ZrPdNiSn [F-43m] was studied in BLYP, where its density of states within about 0.4 eV of the Fermi energy equals 0.513 states/eV per atom.